Calculated properties

## hydroxylated α-quartz SiO2(10-10) with 7.6 vicinal Si–OH per nm², band of the rock of CH3 bonded to Si (mixed with the antisymmetric Si-C stretch of CH3 bonded to Si; motion of the slab's own bonds; the 3rd highest in wavenumber of 3 such; 2 modes per cell) at the reacting site after the step O-H* + SiMe3(NMe2) → O-SiMe3* + HNMe2, cell area 1.3 nm²
r2SCAN+rVV10 results
remark: the product may have lower forms; less sure, as it couples to atoms that were held
share of the named motion in the band: 57 %